NbCo4Al (space group F-43m), Zn substituting for Al, 1 in 4
functional: DFT-PBEsol
density of states N(E) averaged over approximately E_F ± 0.4 eV: 1.230 states/eV per atom
spin polarization near the Fermi level: -0.86 %
total spin magnetic moment of the cell: 0.233 Bohr magnetons
highest spin moment of any atom: 0.017 Bohr magnetons

SrRh2SiAs (space group #107), V_Si[0] defect, simulation box of 25 atoms
functional: r2SCAN+SOC
density of states N(E) averaged over approximately E_F ± 0.4 eV: 0.427 states/eV per atom

ScPdZn4 (space group #216), V_Sc[0] defect, simulation box of 24 atoms
functional: r2SCAN+SOC
remark: doubtful
density of states N(E) averaged over approximately E_F ± 0.4 eV: 0.418 states/eV per atom

Ag4GaSnSb2 (space group Pmm2)
functional: OFR2
density of states N(E) averaged over approximately E_F ± 0.4 eV: 0.352 states/eV per atom